Simulation summary

PBEsol ΔSCF on r2SCAN+rVV10 geometries predicts that a C atom (bonded to 2 H, N and C) of intact adsorbed HNEtMe on Ru(0001) with a quarter monolayer of atomic oxygen adsorbed at hcp hollows in a (2×2) arrangement (coverage 0.99 per nm²) (remark: not checked against measurements) has a core-level C 1s binding-energy shift (relative to C bonded to 2 H, N and C in gaseous HNEtMe, after adding the adsorbate-free surface's work function) of -0.69 eV.
r2SCAN predicts that an O atom (bonded to 1 Ga and 3 Zn; 3.34 Å from the defect) at an O vacancy (charge 0; the missing O was bonded to 1 Ga and 3 Zn; nearest metals Ga at 1.4 Å, Zn at 2.0 Å, Zn at 2.4 Å, Zn at 2.5 Å and Ga at 3.4 Å) in a-GaZnO (Ga:Zn = 1:2) (remark: not checked against measurements; a learned potential made the glass; includes a lasting rearrangement of the glass; with the core hole its sign may differ) has an initial-state ΔBE(O 1s) vs. the O mean in the defect-free film of 0.20 eV and an initial-state O 1s core-level shift (CLS) from the same atom's binding energy in the pristine structure of -0.02 eV.
r2SCAN on r2SCAN+rVV10 geometries gives a surface Pd atom (bonded to 9 Pd, and to C and Mo of the adsorbate; level with the adsorbate-free surface's top heavy atom; one of 2 alike) beside reacted Mo(CO)6 (split into C5MoO5 (on Pd) and CO (on Pd)) on clean Pd(111) surface (coverage 0.95 per nm²) (remark: other products may be lower) a net Bader charge of the palladium atom in the ground state of -0.04 e, a Pd Bader charge (core-hole state, incl. hole charge) of 0.14 e and a max–min spread in initial-state Pd 3d5/2 chemical shifts among like atoms of 0.07 eV.
HSE06 ΔSCF on r2SCAN+rVV10 geometries gives a surface O atom (bonded to 3 Hf, and to V of the adsorbate; 1.3 Å below the adsorbate-free surface's top heavy atom) beside the adsorbed product of the step O-H* + VOCl3 → O-VOCl2* + HCl on HfO2(-111) (monoclinic, hydroxylated, 2.3 terminal OH nm⁻² + 2.3 bridging OH nm⁻²) (coverage 0.76 per nm²) (remark: its lab check passed, but had no case like this; the product may have lower forms) an O 1s BE (vs. E_vac of the adsorbate-free surface, one-point calibration to experiment) of 535.41 eV and a binding energy offset of the oxygen 1s photoemission peak from the substrate's own peak of 0.22 eV.
r2SCAN predicts that an H atom (neighbours Zn at 1.74 Å (which has 4 O), In at 2.15 Å (4 O), In at 2.21 Å (4 O); nearest O at 2.53 and 2.56 Å) at an O vacancy holding one H (charge +1; as H on metal; the missing O was bonded to 4 In and 1 Zn; nearest metals Zn at 2.1 Å, In at 2.3 Å, In at 2.3 Å, In at 2.5 Å and In at 2.7 Å) in a-InZnO (In:Zn = 2:1) (remark: such values missed their lab check, which had only other elements; a learned potential made the glass) has a C_Q(²H) of 0.022 MHz and a η (EFG) of 0.64.
r2SCAN+rVV10 predicts that a single As atom adsorbed on a suspended 2H-WS2 monolayer has a stable charge state at midgap Fermi level of 0.00 e.
r2SCAN+rVV10 predicts that a perovskite cell of 8 SrZrO3 units with 4 of its zirconium atoms replaced by tin (one quasi-random cell, stress-free, space group P-1) (remark: not checked against measurements) has an average Sr bond length of 2.683 Å, a min. Sr bond length of 2.503 Å, an effective coordination number (ECN) of strontium of 8.2, a maximum Sr displacement from the ideal position of 0.19 Å, an average Zr bond length of 2.086 Å and a min. Zr bond length of 2.076 Å.
BEEF-vdW on rev-vdW-DF2 geometries predicts that an ordered monolayer of the alkyne C8H6 (R-C≡CH → RCC* + ½ H2, R = phenyl) on bare Ag(111) surface (3.47 molecules per nm², 1 per cell) (remark: not checked against measurements) has a SAM formation energy per molecule vs the unfunctionalized surface and gas-phase precursor (negative if exothermic) of 0.06 eV and a WF of the uncoated surface of 4.63 eV.
RPBE//r2SCAN+rVV10 predicts that HfN(100) + 19.6 F/nm² (adsorbed on the bare surface) (0.81 nm² cell) (remark: a rebuilt layer, which a real surface needn't reach; the slab may be too thin) has a Φ of 6.88 eV and a work function change upon surface modification of 4.66 eV.
r2SCAN+rVV10 predicts that the etch step F2(g) → 2 F (together on the site's own Ge), with the surface's Ge-Ge (the named bond) and Ge-Ge (the named bond) parted, which frees GeBr2F2 (the first reaction of F2 near the Ge-Ge back bond of (*Ge)2GeBr2; once the site has reacted with 1 Br2) on Ge(111), with one Br on each top Ge atom (1.25 nm² cell) (remark: this method missed its lab check on barriers; a higher saddle may lie on the way; an adsorbed atom starts beneath the surface; another bond may react more easily; includes the strain of a crowded layer; no saddle was found; the saddle covers only a later part of the step) has an activation barrier relative to the initial state of 0.00 eV.
PBEsol gives wurtzite AlN with Sr on 25% of the cation sites and Zr on 25% of the cation sites (stress-free, one quasi-random Al24Sr12Zr12N48 cell, uniform polarization reversal through the layered hexagonal structure) (remark: not checked against measurements) a polarization switching barrier of 154.2 meV per formula unit, an energy of the switched state relative to the initial state, with the dopant sites unchanged of -2.0 meV per formula unit and a spontaneous polarisation along c, taken as half the switched charge of 94.4 μC cm⁻².
r2SCAN gives an O atom (bonded to 1 In and 2 Ga; 2.78 Å from the defect) at an O vacancy (charge 0; the missing O was bonded to 2 In and 1 Ga; nearest metals In at 1.3 Å, In at 1.8 Å, Ga at 2.9 Å, Zn at 3.3 Å and Zn at 3.5 Å) in amorphous In-Ga-Zn oxide (In:Ga:Zn = 1:3:2) (remark: such values missed their lab check; a learned potential made the glass) a C_Q (e²qQ/h) of ¹⁷O of 5.72 MHz and a η (EFG) of 0.68.